Calculated properties

r2SCAN+rVV10 predicts that a (102)-oriented surface of BiO2Zr2 (space group I4/mmm, #139) has an E_vac − EF of 3.7 eV.
DFT-r2SCAN predicts that a (111)-oriented surface of inverse perovskite InNTm3 has an E_vac − EF of 4.0 eV.
DFT-r2SCAN predicts that a (211)-oriented surface of B2 AuMg has an E_vac − EF of 3.9 eV.
DFT-r2SCAN gives the (010) surface of YNiGa2 (space group Cmcm) (no spin) an E_vac − EF of 2.8 eV.
DFT-r2SCAN predicts that a (02-21)-oriented surface of Cd2NiRh3 (space group R-3m, #166) (treated as non-magnetic) has an E_vac − EF of 4.7 eV.
r2SCAN+U gives the (1-10) surface of NbWO5 (space group P-1) an E_vac − EF of 5.8 eV.
DFT-r2SCAN gives the (130) surface of La2Zn3Ga5 (space group Ibam) an E_vac − EF of 3.6 eV.
r2SCAN+rVV10 gives a (100)-oriented surface of CaN4Zr3 (space group I4/mmm, #139) an E_vac − EF of 1.9 eV.
DFT-r2SCAN gives a (0001)-oriented surface of C3Sc2Ta2 (space group R-3m, #166) an E_vac − EF of 3.8 eV.
DFT-r2SCAN predicts that a (011)-oriented surface of AlLu2Ni2 (space group Immm, #71) (treated as non-magnetic) has an E_vac − EF of 3.2 eV.
DFT-r2SCAN predicts that a (131)-oriented surface of Co3Fe2Th (space group Cmmm, #65) has an E_vac − EF of 3.6 eV.
DFT-r2SCAN predicts that a (11-20)-oriented surface of FeRh4Si2 (space group R-3m, #166) has an E_vac − EF of 4.8 eV.
DFT (LDA) predicts that a (11-20)-oriented surface of AlB2-type zirconium boride has an E_vac − EF of 4.2 eV. As measured, ZrB2 (P6/mmm) has a work function of 3.67 eV (extrapolated to 0 K; increases linearly with temperature, thermionic emission).
RPBE gives a (107)-oriented surface of Au4Cu3 (space group I4/mmm, #139) an E_vac − EF of 4.8 eV.
r2SCAN+rVV10 gives a (100)-oriented surface of Nb21S8 (space group I4/m, #87) an E_vac − EF of 3.9 eV.
DFT-r2SCAN predicts that a (0001)-oriented surface of Ir2Sn3 (space group P6_3/mmc, #194) has an E_vac − EF of 4.2 eV.
DFT-r2SCAN gives the (001) surface of Sc4Rh2In5 (space group P2/m) an E_vac − EF of 3.8 eV.
DFT-r2SCAN predicts that the (203) surface of MgZr2N3 (space group Pnma) has an E_vac − EF of 2.2 eV.
r2SCAN+rVV10 predicts that a (011)-oriented surface of Ba3Pt4Sb4 (space group Immm, #71) has an E_vac − EF of 2.5 eV.
DFT-r2SCAN gives a (331)-oriented surface of cubic Laves phase CaIr2 an E_vac − EF of 3.4 eV.
DFT-r2SCAN predicts that the (111) surface of Na2Sr6Ni (space group Fm-3m) (no spin) has an E_vac − EF of 2.6 eV.
DFT-r2SCAN gives a (211)-oriented surface of Eu3InO (space group Pm-3m, #221) an E_vac − EF of 2.6 eV.
DFT-r2SCAN predicts that a (001)-oriented surface of MgRhSi (space group Pnma, #62) has an E_vac − EF of 3.8 eV.
DFT-r2SCAN predicts that a (111)-oriented surface of Fe5Ir3 (space group Cmmm, #65) has an E_vac − EF of 4.5 eV.
DFT-r2SCAN gives a (01-15)-oriented surface of GaZn3Zr2 (space group R-3m, #166) an E_vac − EF of 3.9 eV.
DFT-r2SCAN predicts that a (11-22)-oriented surface of CNTi6 (space group P-31c, #163) has an E_vac − EF of 4.1 eV.
DFT-r2SCAN gives a (201)-oriented surface of GeOSc (space group P4/nmm, #129) an E_vac − EF of 3.6 eV.
DFT-r2SCAN gives a (001)-oriented surface of C2Hf3 (space group Fddd, #70) an E_vac − EF of 3.3 eV.
DFT-r2SCAN gives a (110)-oriented surface of CuIn3Mg4 (space group P4/mmm, #123) an E_vac − EF of 4.0 eV.
DFT-PBEsol predicts that a (21-31)-oriented surface of Al3VZr2 (space group R-3m, #166) has an E_vac − EF of 3.9 eV.
DFT-r2SCAN predicts that a (02-21)-oriented surface of CoHf2V3 (space group R-3m, #166) (treated as non-magnetic) has an E_vac − EF of 4.1 eV.
r2SCAN+rVV10 gives a (13-2)-oriented surface of Bi4Pb5 (space group C2/m, #12) an E_vac − EF of 3.9 eV.